Relaxed structures from a DFT study of Cl on Sb's site in GaAlSb2 (P-4m2)

They can include metastable forms and reference structures, such as a clean host or a free molecule. Learned potentials proposed many of the starting structures, and made any amorphous part.

A periodic cell (Al12ClGa12Sb23), relaxed in r2SCAN+rVV10:
48
Lattice="-4.3383 -8.6766 -6.1288 4.3383 -8.6766 6.1288 -8.6766 4.3383 6.1288" pbc="T T T"
Cl -4.867 -7.271 -4.199
Al -2.12 -10.862 -2.915
Al -6.681 -6.649 -2.944
Sb -2.255 -8.441 -1.756
Sb -6.477 -4.371 -1.575
Sb -2.228 -4.276 -1.599
Sb -6.6 -8.765 -1.396
Sb -1.857 -13.014 -1.272
Ga -4.298 -8.657 -0.05
Ga -4.211 -12.996 -0.04
Ga -8.647 -4.363 -0.003
Ga -4.338 -4.353 -0.004
Ga -0.048 -4.396 -0.044
Sb -4.303 -10.828 1.494
Sb 0.016 -10.783 1.452
Sb -4.327 -6.513 1.516
Sb 0.022 -6.526 1.519
Sb -8.711 -2.16 1.472
Sb -4.374 -2.191 1.529
Sb -8.7 -6.507 1.551
Sb 0.018 -2.301 1.625
Al -11.142 -1.799 2.594
Al -2.125 -10.856 3.025
Al -6.484 -10.786 3.037
Al 2.136 -10.726 3.056
Al -6.503 -6.468 3.054
Al -2.15 -6.496 3.051
Al 2.176 -6.37 3.149
Al -2.218 -2.189 3.097
Al -6.556 -2.144 3.064
Sb -6.484 -12.964 4.6
Sb -2.096 -8.682 4.559
Sb -6.434 -8.636 4.579
Sb 2.133 -8.597 4.639
Sb -2.12 -4.355 4.626
Sb -6.506 -4.306 4.592
Sb -6.524 0.023 4.604
Ga -8.768 -4.275 5.993
Ga -8.691 3.939 5.965
Ga -4.25 -8.684 6.06
Ga -4.324 -4.351 6.13
Ga -0.014 -8.694 6.178
Ga -4.419 -0.042 6.229
Ga -7.965 -8.91 6.765
Sb -4.356 -6.525 7.638
Sb -0.033 -6.49 7.637
Sb -4.367 -2.219 7.704
Al -2.196 -6.485 9.191

A periodic cell (Al12ClGa12Sb23, charge -4), relaxed in r2SCAN+rVV10 with forces of up to 0.21 eV/Å left:
48
Lattice="-4.3383 -8.6766 -6.1288 4.3383 -8.6766 6.1288 -8.6766 4.3383 6.1288" pbc="T T T"
Al -2.913 -6.502 -4.043
Al -2.145 -10.906 -2.836
Al -7.068 -6.516 -2.752
Sb -2.15 -8.419 -1.825
Sb -2.161 -4.586 -1.796
Sb -6.586 -8.727 -1.381
Sb -6.467 -4.307 -1.445
Sb -1.891 -13.11 -1.292
Ga -4.192 -8.633 -0.124
Ga -4.154 -4.328 -0.086
Ga -4.228 -13.042 -0.006
Ga -0.145 -8.727 -0.026
Ga -8.635 -4.31 0.046
Ga -0.183 -4.291 0.019
Ga -12.426 -4.005 0.379
Sb -4.259 -10.808 1.449
Sb 0.078 -10.905 1.55
Sb -4.248 -6.481 1.472
Sb 0.099 -6.514 1.512
Sb -4.3 -2.179 1.504
Sb -8.7 -6.515 1.589
Sb -8.802 -2.157 1.565
Sb 0.131 -2.123 1.586
Cl -1.289 -15.395 1.766
Al -2.104 -10.87 3.041
Al -6.411 -10.822 3.01
Al -6.424 -6.485 3.006
Al -2.078 -6.511 3.043
Al -6.548 -2.173 3.023
Al -2.103 -2.121 3.042
Al 2.141 -10.82 3.232
Al 2.181 -6.56 3.227
Sb -6.343 -13.042 4.464
Sb -6.39 -8.639 4.521
Sb -2.028 -8.689 4.588
Sb -6.536 -4.337 4.593
Sb -2.107 -4.321 4.586
Sb -6.584 -0.035 4.644
Sb 2.517 -8.678 4.818
Ga -4.233 -8.735 6.082
Ga 0.192 -8.679 6.113
Ga -4.325 -4.355 6.111
Ga -4.427 -0.051 6.24
Ga -8.218 -9.046 6.529
Sb -4.473 -6.545 7.621
Sb -0.267 -6.542 7.64
Sb -4.355 -2.234 7.729
Al -2.355 -6.564 9.191

A periodic cell (Al12ClGa12Sb23, charge -3, atomic moments summing to 0.5 μB), relaxed in r2SCAN+rVV10 with forces of up to 0.25 eV/Å left:
48
Lattice="-4.3383 -8.6766 -6.1288 4.3383 -8.6766 6.1288 -8.6766 4.3383 6.1288" pbc="T T T"
Cl -5.399 -6.843 -4.08
Al -2.171 -10.945 -2.868
Al -7.053 -6.52 -2.695
Sb -2.233 -8.479 -1.818
Sb -2.236 -4.54 -1.825
Sb -6.48 -4.281 -1.444
Sb -1.875 -13.12 -1.29
Sb -6.639 -8.751 -1.339
Ga -0.145 -8.674 -0.077
Ga -4.25 -8.637 -0.091
Ga -4.193 -4.325 -0.07
Ga -0.179 -4.321 -0.063
Ga -4.218 -13.021 -0.024
Ga -8.647 -4.3 0.033
Ga -12.365 -4.075 0.391
Sb -4.273 -10.812 1.461
Sb 0.065 -10.845 1.517
Sb -4.277 -6.479 1.482
Sb 0.073 -6.499 1.498
Sb -4.319 -2.178 1.516
Sb -8.781 -2.133 1.528
Sb -8.727 -6.501 1.577
Sb 0.088 -2.17 1.559
Al -11.503 -2.17 2.055
Al -6.43 -10.827 3.011
Al -2.11 -10.849 3.032
Al -6.462 -6.485 3.004
Al -2.097 -6.498 3.034
Al -6.553 -2.172 3.028
Al -2.128 -2.119 3.056
Al 2.152 -10.775 3.194
Al 2.171 -6.573 3.229
Sb -6.346 -13.051 4.451
Sb -6.397 -8.645 4.519
Sb -2.015 -8.672 4.573
Sb -6.536 -4.335 4.585
Sb -2.109 -4.321 4.588
Sb -6.576 -0.024 4.618
Sb 2.525 -8.674 4.84
Ga -4.223 -8.708 6.051
Ga 0.196 -8.691 6.111
Ga -4.324 -4.351 6.113
Ga -4.47 -0.061 6.272
Ga -8.184 -8.993 6.555
Sb -4.439 -6.542 7.613
Sb -0.171 -6.53 7.621
Sb -4.375 -2.244 7.739
Al -2.29 -6.566 9.148

A periodic cell (Al24ClGa24Sb47, charge +2), relaxed in r2SCAN+rVV10:
96
Lattice="8.6766 0 -12.2576 4.3383 13.0149 -6.1288 8.6766 4.3383 12.2576" pbc="T T T"
Sb 10.856 8.674 -13.78
Sb 10.878 12.995 -13.775
Sb 15.151 12.996 -13.764
Ga 13.02 8.688 -12.249
Ga 13.012 13.008 -12.21
Sb 13.052 6.521 -10.729
Sb 8.691 6.573 -10.69
Sb 13.013 10.838 -10.711
Sb 8.696 10.869 -10.749
Sb 17.345 15.187 -10.748
Cl 8.68 2.175 -10.297
Al 10.894 6.52 -9.188
Al 10.843 10.848 -9.179
Al 15.192 10.85 -9.192
Al 6.574 2.173 -9.113
Al 10.789 2.172 -9.104
Sb 6.523 8.682 -7.653
Sb 15.195 8.681 -7.66
Sb 6.565 13.022 -7.681
Sb 15.185 13.016 -7.652
Sb 6.54 4.365 -7.644
Sb 10.814 4.364 -7.636
Sb 10.847 8.679 -7.643
Sb 10.843 13.019 -7.642
Ga 13.025 4.332 -6.144
Ga 8.674 4.35 -6.081
Ga 8.684 8.662 -6.12
Ga 13.029 8.673 -6.14
Ga 8.697 12.995 -6.096
Ga 13.019 13.018 -6.13
Ga 17.351 13.014 -6.141
Sb 4.35 2.172 -4.609
Sb 8.684 2.173 -4.584
Sb 4.362 6.491 -4.618
Sb 8.678 6.516 -4.576
Sb 13.004 6.502 -4.621
Sb 4.335 10.782 -4.558
Sb 8.69 10.827 -4.597
Sb 13.011 10.842 -4.623
Sb 17.364 10.844 -4.625
Sb 12.959 15.182 -4.609
Sb 17.323 15.169 -4.605
Al 6.51 2.17 -3.052
Al 10.857 6.508 -3.051
Al 15.201 6.505 -3.123
Al 6.536 10.836 -3.054
Al 10.863 10.838 -3.058
Al 15.187 10.864 -3.103
Al 15.141 15.185 -3.077
Al 19.48 15.175 -3.066
Al 10.858 2.174 -3.05
Al 6.507 6.509 -3.045
Sb 2.229 4.329 -1.559
Sb 15.13 4.35 -1.558
Sb 15.132 8.664 -1.559
Sb 6.511 4.335 -1.513
Sb 10.848 4.343 -1.512
Sb 6.509 8.677 -1.509
Sb 10.854 8.674 -1.513
Sb 10.836 13.016 -1.538
Sb 15.174 13.014 -1.542
Ga 17.357 9.08 -0.276
Ga 8.679 4.338 0.011
Ga 12.998 4.323 0.026
Ga 4.363 4.356 0.026
Ga 8.685 8.675 0.005
Ga 13.001 8.698 0.027
Ga 8.682 13.022 -0.012
Ga 13.007 13.025 -0.024
Ga 17.344 13.057 -0.035
Sb 4.225 2.17 1.519
Sb 8.733 6.509 1.522
Sb 13.137 6.51 1.515
Sb 8.669 10.853 1.507
Sb 13.007 10.871 1.515
Sb 13.021 15.19 1.499
Al 10.924 6.512 3.049
Al 10.836 10.852 3.049
Al 10.85 15.164 3.028
Al 15.19 15.164 3.028
Al 6.436 2.168 3.056
Al 6.557 6.515 3.061
Al 15.161 10.858 3.059
Sb 6.503 4.339 4.584
Sb 10.858 4.342 4.58
Sb 10.858 8.68 4.582
Sb 10.839 13.017 4.593
Ga 13.014 16.953 5.858
Ga 8.68 4.329 6.089
Ga 13.012 4.359 6.107
Ga 8.688 8.684 6.103
Ga 13.01 8.663 6.11
Ga 13.012 12.977 6.095
Sb 8.678 6.503 7.603
Al 10.826 6.504 9.141
Al 10.855 10.869 9.159

A periodic cell (Al24ClGa24Sb47), relaxed in r2SCAN+rVV10:
96
Lattice="8.6766 0 -12.2576 4.3383 13.0149 -6.1288 8.6766 4.3383 12.2576" pbc="T T T"
Al 10.924 10.86 -15.388
Sb 10.855 8.7 -13.787
Sb 10.845 12.921 -13.698
Sb 15.216 12.937 -13.671
Ga 8.691 8.493 -12.242
Ga 13.013 8.674 -12.246
Ga 8.659 12.937 -12.227
Ga 13.023 13.001 -12.183
Sb 8.691 6.132 -10.884
Sb 13.02 6.503 -10.723
Sb 8.654 10.736 -10.729
Sb 13.007 10.823 -10.685
Sb 17.382 15.197 -10.706
Cl 8.671 2.212 -9.609
Al 6.595 6.499 -9.257
Al 10.787 6.474 -9.259
Al 10.811 10.842 -9.178
Al 15.193 10.846 -9.169
Al 6.44 2.175 -8.884
Al 10.907 2.165 -8.895
Sb 10.799 8.645 -7.691
Sb 6.512 8.659 -7.658
Sb 6.522 13.042 -7.709
Sb 6.495 4.444 -7.564
Sb 10.869 4.416 -7.562
Sb 15.186 8.669 -7.649
Sb 10.823 13.02 -7.635
Sb 15.188 13.022 -7.637
Ga 12.978 8.677 -6.184
Ga 4.319 4.438 -6.076
Ga 8.679 4.369 -6.06
Ga 13.057 4.353 -6.096
Ga 8.665 8.679 -6.12
Ga 4.363 8.879 -6.086
Ga 8.637 13.005 -6.129
Ga 13.006 13.013 -6.125
Ga 17.369 13.029 -6.133
Sb 4.398 2.174 -4.671
Sb 4.347 11.247 -4.749
Sb 8.695 2.18 -4.567
Sb 8.653 6.536 -4.55
Sb 12.966 6.536 -4.641
Sb 4.322 6.635 -4.573
Sb 8.654 10.845 -4.592
Sb 12.999 10.827 -4.625
Sb 17.358 10.847 -4.625
Sb 12.974 15.176 -4.588
Sb 17.364 15.187 -4.594
Al 2.255 2.159 -3.152
Al 15.117 6.518 -3.141
Al 10.839 10.837 -3.065
Al 15.188 10.836 -3.094
Al 6.432 10.88 -3.113
Al 19.501 10.868 -3.052
Al 15.178 15.17 -3.063
Al 6.509 2.173 -3.049
Al 10.873 2.184 -3.037
Al 6.477 6.525 -3.016
Al 10.84 6.513 -3.041
Sb 2.204 4.304 -1.592
Sb 15.179 4.384 -1.573
Sb 15.178 8.649 -1.575
Sb 6.497 4.334 -1.491
Sb 10.862 4.351 -1.489
Sb 6.497 8.722 -1.52
Sb 10.865 8.679 -1.5
Sb 10.846 13.007 -1.52
Sb 15.204 12.986 -1.532
Ga 17.361 5.144 -0.218
Ga 17.372 7.962 -0.218
Ga 4.308 4.337 0.009
Ga 8.681 4.339 0.023
Ga 13.058 4.336 0.003
Ga 8.683 8.701 0.003
Ga 13.056 8.688 0.002
Ga 13.033 13.009 -0.018
Ga 8.727 13 0.068
Sb 4.2 2.162 1.54
Sb 8.73 6.523 1.531
Sb 13.163 6.512 1.535
Sb 13.049 10.853 1.526
Sb 13.029 15.182 1.497
Sb 8.711 10.838 1.578
Al 6.43 2.16 3.062
Al 6.535 6.508 3.057
Al 10.939 6.518 3.058
Al 10.898 10.858 3.097
Al 10.889 15.191 3.07
Al 15.169 15.163 3.072
Sb 6.513 4.335 4.596
Sb 10.863 4.337 4.591
Sb 10.865 8.681 4.618
Sb 10.879 13.041 4.628
Ga 8.691 4.345 6.112
Ga 8.681 8.663 6.128
Sb 8.683 6.501 7.652

A periodic cell (Al24ClGa24Sb47, charge -2), relaxed in r2SCAN+rVV10:
96
Lattice="8.6766 0 -12.2576 4.3383 13.0149 -6.1288 8.6766 4.3383 12.2576" pbc="T T T"
Al 10.844 6.529 -15.298
Al 10.859 10.87 -15.301
Sb 15.084 13.227 -14.042
Sb 10.855 8.689 -13.763
Sb 10.706 12.91 -13.579
Ga 13.063 13.021 -12.322
Ga 8.683 8.634 -12.241
Ga 13.039 8.643 -12.243
Ga 8.567 12.926 -12.089
Ga 9.178 4.04 -11.792
Sb 13.042 10.847 -10.763
Sb 8.692 6.48 -10.715
Sb 12.959 6.468 -10.731
Sb 17.374 15.198 -10.7
Sb 8.666 10.738 -10.649
Al 10.225 2.143 -10.214
Cl 7.725 1.848 -10.028
Al 6.51 6.505 -9.196
Al 10.895 10.809 -9.183
Al 15.184 10.833 -9.182
Al 10.811 6.477 -9.118
Sb 10.746 4.11 -7.905
Sb 6.642 12.949 -7.762
Sb 6.5 8.637 -7.599
Sb 10.9 8.664 -7.602
Sb 15.174 8.666 -7.625
Sb 10.957 12.976 -7.641
Sb 15.214 13.007 -7.632
Sb 6.442 4.417 -7.54
Ga 8.739 4.325 -6.186
Ga 12.86 4.279 -6.21
Ga 8.766 13.016 -6.183
Ga 4.329 8.696 -6.083
Ga 8.704 8.691 -6.109
Ga 13.087 12.964 -6.057
Ga 17.36 13.006 -6.081
Ga 4.284 4.384 -6.046
Ga 13.041 8.648 -6.042
Sb 4.348 2.168 -4.573
Sb 8.699 2.163 -4.625
Sb 13.051 6.431 -4.581
Sb 8.729 6.491 -4.623
Sb 4.372 10.866 -4.573
Sb 8.665 10.862 -4.593
Sb 12.982 15.17 -4.574
Sb 17.347 15.186 -4.566
Sb 4.335 6.544 -4.545
Sb 13.087 10.796 -4.485
Sb 17.329 10.835 -4.546
Al 6.554 2.147 -3.054
Al 10.854 2.173 -3.05
Al 6.563 6.506 -3.075
Al 2.19 2.17 -3.049
Al 10.88 6.497 -3.044
Al 6.503 10.85 -2.989
Al 10.838 10.825 -3.048
Al 15.16 15.163 -3.029
Al 15.204 6.459 -2.926
Al 15.245 10.701 -2.868
Sb 2.233 4.36 -1.555
Sb 6.607 4.337 -1.538
Sb 10.948 4.333 -1.482
Sb 6.56 8.651 -1.493
Sb 10.912 8.661 -1.483
Sb 10.794 13.015 -1.527
Sb 15.168 12.988 -1.486
Sb 15.498 4.389 -1.267
Sb 15.463 8.544 -1.25
Ga 4.416 4.318 -0.063
Ga 8.536 13.092 -0.101
Ga 8.754 4.324 0.018
Ga 13.166 4.348 0.03
Ga 8.722 8.661 0.041
Ga 13.124 8.651 0.034
Ga 12.966 13.013 0.016
Ga 0.631 0.231 0.399
Sb 4.239 2.163 1.464
Sb 12.994 10.841 1.545
Sb 8.639 10.896 1.477
Sb 8.607 6.486 1.565
Sb 12.842 6.499 1.587
Sb 12.968 15.164 1.569
Al 6.407 2.164 3.043
Al 6.43 6.49 3.085
Al 10.721 6.488 3.147
Al 10.801 10.874 3.059
Al 15.161 15.09 3.074
Al 10.857 15.292 3.203
Al 14.659 6.481 3.497
Sb 6.439 4.315 4.621
Sb 10.807 8.702 4.637
Sb 10.842 13.027 4.635
Sb 10.792 4.303 4.678
Ga 8.603 4.321 6.174
Ga 8.655 8.667 6.179
Sb 8.658 6.493 7.703

A periodic cell (Al24ClGa24Sb47, charge -1, atomic moments summing to 0.5 μB), relaxed in r2SCAN+rVV10:
96
Lattice="8.6766 0 -12.2576 4.3383 13.0149 -6.1288 8.6766 4.3383 12.2576" pbc="T T T"
Al 10.91 10.834 -15.374
Al 10.831 6.515 -15.301
Sb 10.837 8.688 -13.774
Sb 10.819 12.914 -13.699
Sb 15.212 12.927 -13.681
Ga 8.691 8.518 -12.203
Ga 13.005 8.674 -12.248
Ga 8.649 12.95 -12.204
Ga 13.008 13.004 -12.201
Sb 8.683 6.193 -10.858
Sb 13.011 6.503 -10.723
Sb 8.654 10.755 -10.721
Sb 13.001 10.83 -10.691
Sb 17.371 15.186 -10.722
Cl 8.667 2.218 -9.462
Al 6.589 6.526 -9.242
Al 10.781 6.499 -9.248
Al 6.498 10.841 -9.18
Al 15.189 10.846 -9.176
Al 10.811 10.853 -9.173
Al 6.408 2.175 -8.877
Al 10.927 2.168 -8.887
Sb 10.806 8.66 -7.674
Sb 6.458 13.027 -7.691
Sb 6.473 4.45 -7.564
Sb 10.872 4.426 -7.561
Sb 6.495 8.674 -7.646
Sb 15.183 8.671 -7.647
Sb 10.807 13.031 -7.634
Sb 15.186 13.022 -7.642
Ga 12.982 8.679 -6.163
Ga 8.599 13.01 -6.152
Ga 4.31 4.417 -6.061
Ga 8.668 4.376 -6.073
Ga 13.056 4.359 -6.091
Ga 8.656 8.688 -6.118
Ga 4.353 8.835 -6.061
Ga 12.995 13.019 -6.137
Ga 17.372 13.023 -6.135
Sb 4.333 11.162 -4.728
Sb 4.369 2.173 -4.644
Sb 8.685 2.183 -4.58
Sb 8.655 6.539 -4.551
Sb 12.994 6.535 -4.617
Sb 4.318 6.607 -4.572
Sb 13.002 10.844 -4.626
Sb 17.359 10.847 -4.62
Sb 8.648 10.857 -4.595
Sb 12.973 15.175 -4.586
Sb 17.36 15.187 -4.601
Al 2.228 2.163 -3.106
Al 6.5 2.179 -3.054
Al 15.142 6.516 -3.097
Al 10.836 10.838 -3.072
Al 15.182 10.832 -3.088
Al 6.425 10.857 -3.112
Al 15.179 15.164 -3.062
Al 10.864 2.184 -3.047
Al 6.475 6.519 -3.019
Al 10.845 6.517 -3.044
Sb 2.137 4.32 -1.569
Sb 15.226 4.36 -1.561
Sb 15.231 8.669 -1.564
Sb 6.489 4.335 -1.489
Sb 10.863 4.351 -1.494
Sb 6.499 8.711 -1.514
Sb 10.871 8.682 -1.499
Sb 10.849 13.007 -1.525
Sb 15.217 12.988 -1.525
Ga 4.272 4.348 -0.02
Ga 8.678 4.335 0.017
Ga 13.08 4.329 -0.025
Ga 17.352 5.073 -0.011
Ga 17.361 7.961 -0.029
Ga 8.686 8.69 0.003
Ga 13.089 8.694 -0.027
Ga 13.039 13.012 -0.018
Ga 8.722 12.987 0.057
Sb 4.194 2.17 1.523
Sb 8.73 6.515 1.535
Sb 13.161 6.512 1.514
Sb 13.05 10.85 1.522
Sb 13.025 15.182 1.503
Sb 8.713 10.83 1.577
Al 6.419 2.16 3.052
Al 6.528 6.51 3.054
Al 10.945 6.512 3.052
Al 10.9 10.857 3.095
Al 10.87 15.198 3.065
Sb 6.511 4.335 4.593
Sb 10.865 4.334 4.592
Sb 10.865 8.676 4.615
Sb 10.881 13.04 4.624
Ga 8.691 4.344 6.114
Ga 8.683 8.664 6.13
Sb 8.681 6.5 7.655

A periodic cell (Al24ClGa24Sb47, charge +1, atomic moments summing to 0.5 μB), relaxed in r2SCAN+rVV10:
96
Lattice="8.6766 0 -12.2576 4.3383 13.0149 -6.1288 8.6766 4.3383 12.2576" pbc="T T T"
Sb 10.859 8.664 -13.783
Sb 10.878 12.975 -13.775
Sb 15.139 12.979 -13.776
Ga 13.02 8.679 -12.247
Ga 13.009 13.002 -12.208
Sb 13.047 6.513 -10.722
Sb 8.686 6.555 -10.688
Sb 8.687 10.844 -10.745
Sb 13.007 10.83 -10.704
Sb 17.339 15.163 -10.748
Cl 8.676 2.445 -10.113
Al 10.887 6.512 -9.181
Al 10.834 10.845 -9.175
Al 15.188 10.841 -9.184
Al 15.192 15.182 -9.177
Al 6.55 2.193 -9.056
Al 10.799 2.197 -9.054
Sb 15.19 8.669 -7.652
Sb 6.505 12.975 -7.679
Sb 6.512 4.381 -7.596
Sb 10.838 4.382 -7.591
Sb 6.513 8.673 -7.644
Sb 10.837 8.674 -7.641
Sb 10.834 13.012 -7.631
Sb 15.183 13.009 -7.645
Ga 13.033 4.335 -6.107
Ga 8.672 4.361 -6.065
Ga 8.673 8.668 -6.111
Ga 13.018 8.668 -6.135
Ga 8.646 12.991 -6.137
Ga 13.013 13.01 -6.125
Ga 17.358 13.013 -6.136
Sb 4.349 2.156 -4.61
Sb 8.678 2.17 -4.581
Sb 4.345 6.495 -4.597
Sb 8.669 6.524 -4.557
Sb 13.008 6.509 -4.602
Sb 4.331 10.837 -4.637
Sb 8.669 10.837 -4.595
Sb 13.006 10.834 -4.613
Sb 17.36 10.833 -4.623
Sb 12.959 15.171 -4.597
Sb 17.338 15.175 -4.606
Al 15.191 6.454 -3.096
Al 6.481 10.821 -3.084
Al 10.845 10.829 -3.061
Al 15.186 10.844 -3.095
Al 15.154 15.17 -3.079
Al 19.526 15.158 -3.092
Al 6.504 2.159 -3.047
Al 6.492 6.5 -3.029
Al 10.852 6.499 -3.042
Sb 2.227 4.294 -1.562
Sb 15.178 4.297 -1.561
Sb 15.132 8.64 -1.56
Sb 6.502 4.322 -1.5
Sb 10.85 4.334 -1.502
Sb 6.508 8.677 -1.508
Sb 10.849 8.667 -1.508
Sb 10.829 13.003 -1.536
Sb 15.177 12.998 -1.538
Ga 17.357 9.06 -0.279
Ga 4.346 4.34 0.038
Ga 8.678 4.327 0.016
Ga 13.04 4.317 -0.014
Ga 17.344 4.352 -0.024
Ga 8.679 8.668 0.013
Ga 13.004 8.68 0.031
Ga 8.661 13.005 -0.018
Ga 13.006 13.015 -0.022
Ga 17.355 13.04 -0.03
Ga 17.358 17.349 -0.015
Sb 4.206 2.15 1.525
Sb 8.732 6.498 1.532
Sb 13.148 6.49 1.518
Sb 8.668 10.844 1.518
Sb 13.009 10.857 1.519
Sb 13.016 15.174 1.501
Al 10.842 15.149 3.032
Al 15.184 15.156 3.037
Al 6.424 2.156 3.057
Al 6.552 6.502 3.07
Al 10.933 6.493 3.053
Al 10.839 10.842 3.06
Al 15.158 10.851 3.073
Sb 6.499 4.326 4.595
Sb 10.858 4.324 4.588
Sb 10.862 8.665 4.588
Sb 10.846 13.003 4.601
Ga 8.681 4.324 6.103
Ga 8.69 8.667 6.108
Ga 12.996 8.67 6.15
Ga 13.01 12.996 6.126
Sb 8.675 6.496 7.622
Al 10.838 6.445 9.155
Al 10.844 10.847 9.177

A periodic cell (Al24ClGa24Sb47, charge +2), relaxed in r2SCAN+rVV10:
96
Lattice="8.6766 0 -12.2576 4.3383 13.0149 -6.1288 8.6766 4.3383 12.2576" pbc="T T T"
Sb 10.858 8.669 -13.778
Sb 10.885 13.002 -13.778
Sb 15.149 12.996 -13.772
Ga 13.019 8.687 -12.247
Ga 13.015 13.007 -12.211
Sb 8.698 10.867 -10.753
Sb 13.049 6.522 -10.731
Sb 8.69 6.577 -10.694
Sb 13.014 10.843 -10.709
Sb 17.347 15.187 -10.748
Cl 8.684 2.232 -10.314
Al 10.893 6.516 -9.189
Al 10.844 10.841 -9.181
Al 15.194 10.845 -9.193
Al 15.197 15.182 -9.182
Al 6.575 2.181 -9.116
Al 10.777 2.178 -9.109
Sb 6.521 8.68 -7.654
Sb 15.192 8.675 -7.664
Sb 6.573 13.02 -7.685
Sb 15.181 13.014 -7.651
Sb 6.535 4.362 -7.634
Sb 10.823 4.368 -7.63
Sb 10.843 8.677 -7.643
Sb 10.843 13.015 -7.644
Ga 13.033 4.332 -6.14
Ga 8.679 4.352 -6.08
Ga 8.681 8.662 -6.121
Ga 13.028 8.673 -6.142
Ga 8.701 12.993 -6.094
Ga 13.018 13.015 -6.127
Ga 17.352 13.01 -6.148
Sb 4.355 2.17 -4.614
Sb 8.68 2.177 -4.584
Sb 4.352 6.488 -4.61
Sb 8.675 6.521 -4.572
Sb 13.007 6.509 -4.617
Sb 4.33 10.778 -4.561
Sb 8.689 10.829 -4.596
Sb 13.015 10.841 -4.617
Sb 17.365 10.844 -4.629
Sb 12.963 15.182 -4.605
Sb 17.327 15.167 -4.608
Al 6.509 2.167 -3.051
Al 10.856 6.504 -3.053
Al 15.207 6.497 -3.131
Al 6.533 10.832 -3.06
Al 10.861 10.837 -3.06
Al 15.194 10.861 -3.103
Al 15.146 15.177 -3.078
Al 19.477 15.172 -3.063
Al 6.503 6.508 -3.045
Sb 2.228 4.315 -1.556
Sb 15.123 4.338 -1.566
Sb 15.128 8.657 -1.564
Sb 6.513 4.337 -1.512
Sb 10.846 4.338 -1.513
Sb 6.505 8.678 -1.509
Sb 10.848 8.674 -1.518
Sb 10.832 13.016 -1.54
Sb 15.17 13.011 -1.541
Ga 17.351 9.078 -0.278
Ga 8.68 4.336 0.013
Ga 12.996 4.318 0.024
Ga 4.362 4.352 0.023
Ga 8.682 8.674 0.005
Ga 12.996 8.697 0.02
Ga 8.677 13.019 -0.016
Ga 13.003 13.019 -0.027
Ga 17.344 13.055 -0.044
Sb 4.216 2.173 1.518
Sb 8.735 6.512 1.524
Sb 13.141 6.514 1.51
Sb 8.671 10.856 1.509
Sb 13.011 10.871 1.515
Sb 13.026 15.19 1.493
Al 10.928 6.505 3.047
Al 10.84 10.846 3.046
Al 10.855 15.15 3.017
Al 15.194 15.158 3.024
Al 6.434 2.162 3.051
Al 6.556 6.507 3.057
Al 15.161 10.852 3.062
Sb 6.504 4.333 4.58
Sb 10.862 4.338 4.578
Sb 10.856 8.675 4.579
Sb 10.843 13.013 4.592
Ga 13.014 16.926 5.831
Ga 8.683 4.325 6.08
Ga 13.016 4.353 6.102
Ga 8.687 8.68 6.095
Ga 13.003 8.663 6.112
Ga 13.012 12.967 6.097
Sb 8.683 6.503 7.596
Al 10.83 6.496 9.131
Al 10.846 10.86 9.165

A periodic cell (Al24ClGa24Sb47), relaxed in r2SCAN+rVV10 with forces of up to 0.11 eV/Å left:
96
Lattice="8.6766 0 -12.2576 4.3383 13.0149 -6.1288 8.6766 4.3383 12.2576" pbc="T T T"
Sb 15.078 13.319 -14.061
Sb 10.855 8.662 -13.761
Sb 10.761 12.94 -13.669
Ga 13.038 8.702 -12.25
Ga 13.056 13.07 -12.344
Ga 8.681 8.675 -12.24
Ga 8.607 12.986 -12.16
Ga 9.324 4.084 -11.56
Sb 13.041 10.914 -10.781
Sb 17.32 15.194 -10.77
Sb 13.017 6.53 -10.736
Sb 8.729 6.558 -10.675
Sb 8.657 10.822 -10.664
Cl 8.039 1.373 -10.483
Al 10.614 2.621 -9.624
Al 6.527 6.497 -9.201
Al 10.881 10.929 -9.204
Al 15.193 10.874 -9.215
Al 10.878 6.649 -9.127
Al 6.475 10.832 -9.143
Sb 6.56 4.272 -7.72
Sb 10.867 4.44 -7.654
Sb 15.203 8.716 -7.652
Sb 6.499 8.651 -7.627
Sb 10.914 8.807 -7.609
Sb 15.177 13.024 -7.638
Sb 6.508 13.052 -7.613
Sb 10.872 13.064 -7.614
Ga 8.699 4.355 -6.142
Ga 13.036 4.387 -6.105
Ga 8.702 8.726 -6.148
Ga 13.067 8.743 -6.076
Ga 13.049 13.007 -6.056
Ga 17.334 12.998 -6.105
Ga 8.701 13.052 -6.092
Sb 4.333 2.177 -4.573
Sb 8.679 2.185 -4.624
Sb 4.352 6.425 -4.603
Sb 8.708 6.551 -4.643
Sb 13.065 6.567 -4.564
Sb 4.311 10.709 -4.556
Sb 17.348 10.838 -4.563
Sb 8.687 10.88 -4.592
Sb 13.009 15.226 -4.595
Sb 17.325 15.176 -4.592
Sb 13.112 10.849 -4.48
Al 6.53 2.206 -3.056
Al 10.833 2.175 -3.063
Al 10.864 6.54 -3.073
Al 6.546 6.588 -3.101
Al 10.866 10.857 -3.053
Al 6.51 10.958 -3.062
Al 2.156 2.216 -3.037
Al 2.176 6.49 -3.048
Al 15.222 6.624 -2.972
Al 15.163 15.171 -3.035
Al 19.472 15.165 -3.032
Al 15.283 10.699 -2.869
Sb 15.085 4.329 -1.597
Sb 6.597 4.415 -1.572
Sb 2.214 4.356 -1.472
Sb 10.852 4.358 -1.54
Sb 10.894 8.696 -1.509
Sb 6.518 8.755 -1.54
Sb 10.84 13.044 -1.531
Sb 15.191 12.992 -1.498
Sb 15.524 8.589 -1.179
Ga 8.558 13.122 -0.173
Ga 4.449 4.383 -0.073
Ga 12.983 4.326 0.021
Ga 8.707 4.376 0.001
Ga 8.695 8.721 -0.014
Ga 13.125 8.678 -0.036
Ga 13.013 13.01 0.015
Sb 8.635 10.95 1.429
Sb 4.341 2.252 1.493
Sb 12.94 6.517 1.506
Sb 8.658 6.551 1.518
Sb 13.022 10.84 1.525
Sb 13.005 15.186 1.539
Al 10.808 10.864 3.002
Al 10.807 15.128 3.032
Al 6.495 2.201 3.073
Al 15.005 6.348 3.123
Al 6.499 6.54 3.067
Al 10.804 6.501 3.077
Sb 10.827 4.336 4.634
Sb 6.512 4.371 4.615
Sb 10.836 8.696 4.577
Sb 10.825 12.986 4.614
Ga 12.914 16.939 5.91
Ga 13.037 8.624 6.07
Ga 8.693 8.689 6.137
Ga 12.999 12.91 6.134
Ga 8.664 4.352 6.158
Sb 8.672 6.529 7.676
